First-principles data

rVV10 run on YNbIr2Sb2 (Pmn21), (100) surface, 8.9 Å film finished: ionization energy = 4.23 eV
DFT-HSE06 run on MoTe₈Ti₂Zr (P2/m, No. 10) (remark: not the ground state) finished: theoretical E_g = 0.00 eV
PBEsol+DMFT run on RuIr3 (Pm-3m) finished: largest long-lived d-shell local moment in the paramagnetic state = 0.126 μ_B, max. d-shell μ_inst = 1.564 μ_B
DFT-r2SCAN run on Ti2ZnAl3 (P63/mmc), (10-10) surface, 8.9 Å film finished: electron work function = 4.19 eV
DFT-HSE06 run on Nb₄O₁₂Sr₃ (Im3̄, No. 204), tantalum at the niobium position (Ta_Nb), sublattice concentration 1/8 finished: mean density of states in a window of roughly ±0.4 eV centred on E_F = 0.151 states/eV per atom
BEEF-vdW run on (110) CSi₄ surface (I4₁/amd, No. 141), 9.9-Å-thick slab (remark: doubtful: it includes the strain energy of another functional's geometry) finished: γ_surf = 1.22 J m⁻²
MVS run on Cu₆MgO₈ (Fm3̄m, No. 225), neutral interstitial oxygen (Oᵢ), supercell of 30 atoms finished: mean density of states in a window of roughly ±0.4 eV centred on E_F = 0.504 states/eV per atom
DFT-HSE06 run on (100) BMo surface (I4₁/amd, No. 141), 7.8-Å-thick slab finished: electron work function = 4.31 eV
PET-OMAD-S (machine-learned potential) run on CuHf₃Zn₈ (Cm, No. 8), neutral zinc vacancy (V_Zn) (site 1 of 4), 36-atom simulation cell, with respect to the elemental phases finished: E_f = 0.85 eV
r2SCAN+D3(BJ)-ATM run on (110) Sr₃YZn₄ surface (P4/mmm, No. 123), 13.2-Å-thick slab finished: γ_surf = 0.80 J m⁻²
r2SCAN+rVV10 run on Ba₃LaO₁₂Ti₄ (P4/mmm, No. 123), hafnium at the barium position (Hf_Ba) (site 2 of 3), sublattice concentration 1/6 finished: substitution energy = 2.90 eV
DFT-PBEsol run on HfRu₂Si₂ (I4/mmm, No. 139) finished: single-crystal elastic constant C33 = 337.4 GPa, single-crystal elastic constant C44 = 69.34 GPa, Hill-averaged Poisson ratio = 0.324, polycrystalline longitudinal sound velocity = 5.804 km/s, transverse elastic wave velocity in the polycrystal = 2.964 km/s, Debye temperature from elastic wave velocities = 399.4 K